Simulation summary

| compound | case | functional | remark | energy change per molecule on reaction of the gas with the uncoated surface (negative if energy is released) [eV] |
|---|---|---|---|---|
| bare rutile SnO2(110) | ordered monolayer of the carboxylic acid C13H26O2 (R-COOH → RCOO* + H*, R = dodecyl, H* on a surface anion), 3.11 molecules per nm², 2 per cell | r2SCAN+rVV10 on rev-vdW-DF2 geometries | not checked against measurements; sensitive to the slab's thickness | -3.56 |